Simulation summary

Within B2GP-PLYP-D3(BJ)//ωB97X-D3(BJ), the gas-phase dissociative ionization e⁻ + Ge(NHMe)4 → Ge(NHMe)3⁺ + NHMe + 2 e⁻ (remark: not checked against measurements) is found to have a 0 K thermochemical limit for the reaction of 9.04 eV. the gas-phase dissociative electron attachment e⁻ + SiH(NMe2) → SiH + NMe2⁻ was studied in ωB97M-V//ωB97X-D3(BJ) (remark: not checked against measurements), where its 0 K thermochemical limit for the reaction equals 3.63 eV. Within PBE0-D3(BJ)//ωB97X-D3(BJ), the gas-phase dissociative electron attachment e⁻ + FeCp(OH) → Fe(OH) + Cp⁻ (remark: not checked against measurements; a ground state's spin is unsure) is found to have a 0 K thermochemical limit for the reaction of 1.81 eV. the gas-phase dissociative electron attachment e⁻ + GeMeI2 → GeMeI + I⁻ was studied in CCSD(T)//ωB97X-D3(BJ) (remark: not checked against measurements), where its 0 K thermochemical limit for the reaction equals -1.54 eV. the gas-phase dissociative electron attachment e⁻ + SiMe3(tBu) → SiMe2(tBu)⁻ + CH3 was studied in r2SCAN-D4//ωB97X-D3(BJ) (remark: not checked against measurements), where its 0 K thermochemical limit for the reaction equals 2.79 eV. Within PBE0-D3(BJ)//ωB97X-D3(BJ), the gas-phase dissociative electron attachment e⁻ + PH2I → PHI + H⁻ (remark: not checked against measurements) is found to have a 0 K thermochemical limit for the reaction of 2.53 eV. Within ωB97M-V//ωB97X-D3(BJ), the gas-phase dissociative electron attachment e⁻ + AlMe2(Me-amd) → AlMe(Me-amd) + CH3⁻ (Me-amd: N,N'-dimethylacetamidinato) (remark: not checked against measurements) is found to have a 0 K thermochemical limit for the reaction of 3.73 eV. Within r2SCAN-D4//ωB97X-D3(BJ), the gas-phase dissociative ionization e⁻ + C3H8 → nPr + H⁺ + 2 e⁻ (parent molecule: propane) is found to have a 0 K thermochemical limit for the reaction of 17.67 eV. the gas-phase dissociative electron attachment e⁻ + SiPhCl2 → SiPhCl + Cl⁻ was studied in PBE0-D3(BJ)//ωB97X-D3(BJ) (remark: not checked against measurements), where its 0 K thermochemical limit for the reaction equals -0.11 eV. Within r2SCAN-D4//ωB97X-D3(BJ), electron-impact cracking of SbOBr gas to SbO⁺ + Br + 2e⁻ (remark: not checked against measurements) is found to have a 0 K thermochemical limit for the reaction of 11.19 eV. the gas-phase dissociative ionization e⁻ + LaF2 → LaF⁺ + F + 2 e⁻ was studied in B2GP-PLYP-D3(BJ)//ωB97X-D3(BJ) (remark: not checked against measurements), where its 0 K thermochemical limit for the reaction equals 12.20 eV. Within PBE0-D3(BJ)//ωB97X-D3(BJ), electron-impact cracking of InCl₂(AsH₃) gas to InCl(AsH₃)⁺ + Cl + 2e⁻ (remark: not checked against measurements) is found to have a 0 K thermochemical limit for the reaction of 10.36 eV. Within PBE0-D3(BJ)//ωB97X-D3(BJ), dissociative electron ionisation of an isolated CoOI₂ molecule giving neutral CoI₂, O⁺ and 2 outgoing electrons (remark: not checked against measurements; a ground state's spin is unsure; an electronic state is unsure) is found to have a 0 K thermochemical limit for the reaction of 15.70 eV. dissociative electron attachment to gas-phase Si(SiCl₃)Cl₂ forming SiCl₃⁻ and SiCl₂ was studied in CCSD(T)//ωB97X-D3(BJ) (remark: not checked against measurements), where its 0 K thermochemical limit for the reaction equals -1.38 eV. the gas-phase dissociative ionization e⁻ + SeH(tBu) → Se(tBu)⁺ + H + 2 e⁻ was studied in r2SCAN-D4//ωB97X-D3(BJ) (remark: not checked against measurements), where its 0 K thermochemical limit for the reaction equals 11.50 eV. the gas-phase dissociative ionization e⁻ + AlMe2(OEt) → AlMe(OEt) + CH3⁺ + 2 e⁻ was studied in r2SCAN-D4//ωB97X-D3(BJ) (remark: not checked against measurements), where its 0 K thermochemical limit for the reaction equals 13.39 eV. Within B2GP-PLYP-D3(BJ)//ωB97X-D3(BJ), the dissociation of an isolated ReCl₅ molecule into ReCl₄ and Cl⁻ upon capture of a free electron (remark: not checked against measurements) is found to have a 0 K thermochemical limit for the reaction of -0.71 eV. Within PBE0-D3(BJ)//ωB97X-D3(BJ), the gas-phase dissociative electron attachment e⁻ + SiH3Et → SiH3 + C2H5⁻ (remark: not checked against measurements) is found to have a 0 K thermochemical limit for the reaction of 3.81 eV. the ion-pair process e⁻ + TiCl₄(AsH₃) → [TiCl₄]⁻ + [AsH₃]⁺ + e⁻ (gas phase) was studied in B2GP-PLYP-D3(BJ)//ωB97X-D3(BJ) (remark: not checked against measurements), where its 0 K thermochemical limit for the reaction equals 7.17 eV. the gas-phase reaction e + WF₅(NCO) → NCO⁺ + WF₅ + 2e was studied in B2GP-PLYP-D3(BJ)//ωB97X-D3(BJ) (remark: not checked against measurements), where its 0 K thermochemical limit for the reaction equals 15.66 eV. the dissociation of an isolated IrOI₂ molecule into IrI₂ and O⁻ upon capture of a free electron was studied in B2GP-PLYP-D3(BJ)//ωB97X-D3(BJ) (remark: not checked against measurements), where its 0 K thermochemical limit for the reaction equals 3.42 eV. Within r2SCAN-D4//ωB97X-D3(BJ), the gas-phase dissociative ionization e⁻ + In(allyl)3 → In(allyl)2 + allyl⁺ + 2 e⁻ (remark: not checked against measurements) is found to have a 0 K thermochemical limit for the reaction of 9.82 eV. Within B2GP-PLYP-D3(BJ)//ωB97X-D3(BJ), Br⁻ formation from gaseous CFBr by electron-induced ion-pair dissociation, leaving CF⁺ (remark: not checked against measurements) is found to have a 0 K thermochemical limit for the reaction of 8.57 eV. electron-impact cracking of C₂H₅ gas to C₂H₄⁺ + H + 2e⁻ (parent molecule: ethyl radical) was studied in ωB97M-V//ωB97X-D3(BJ) (remark: not checked against measurements), where its 0 K thermochemical limit for the reaction equals 11.77 eV. the gas-phase dissociative ionization e⁻ + GaH3(NHMe2) → GaH3⁺ (as loosely held pieces) + HNMe2 + 2 e⁻ was studied in ωB97M-V//ωB97X-D3(BJ) (remark: not checked against measurements), where its 0 K thermochemical limit for the reaction equals 11.27 eV. the gas-phase dissociative ionization e⁻ + LaH(NHMe)2 → LaH(NHMe) + NHMe⁺ (rearranged) + 2 e⁻ was studied in CCSD(T)//ωB97X-D3(BJ) (remark: not checked against measurements), where its 0 K thermochemical limit for the reaction equals 9.75 eV. the gas-phase dissociative electron attachment e⁻ + La(OMe)2 → La(OMe)⁻ + OCH3 was studied in r2SCAN-D4//ωB97X-D3(BJ) (remark: not checked against measurements), where its 0 K thermochemical limit for the reaction equals 4.00 eV. the gas-phase dissociative electron attachment e⁻ + AlMe2(O2CH) → AlMe2⁻ + O2CH was studied in B2GP-PLYP-D3(BJ)//ωB97X-D3(BJ) (remark: not checked against measurements), where its 0 K thermochemical limit for the reaction equals 5.33 eV. Within r2SCAN-D4//ωB97X-D3(BJ), electron-impact polar dissociation of Cu(PF₃) gas to PF₃⁻ + Cu⁺ (remark: not checked against measurements) is found to have a 0 K thermochemical limit for the reaction of 9.13 eV. Within PBE0-D3(BJ)//ωB97X-D3(BJ), the gas-phase dissociative ionization e⁻ + Hthd → thd + H⁺ + 2 e⁻ (parent molecule: 2,2,6,6-tetramethyl-3,5-heptanedione (enol), thd: the neutral radical of the 2,2,6,6-tetramethyl-3,5-heptanedionato ligand) is found to have a 0 K thermochemical limit for the reaction of 17.74 eV. the gas-phase dissociative electron attachment e⁻ + GaH2(SMe) → GaH2 + SMe⁻ was studied in r2SCAN-D4//ωB97X-D3(BJ) (remark: not checked against measurements), where its 0 K thermochemical limit for the reaction equals 1.77 eV. the gas-phase dissociative ionization e⁻ + RuBr2(CO) → RuBr(CO) + Br⁺ + 2 e⁻ was studied in B2GP-PLYP-D3(BJ)//ωB97X-D3(BJ) (remark: not checked against measurements; a ground state's spin is unsure), where its 0 K thermochemical limit for the reaction equals 14.58 eV.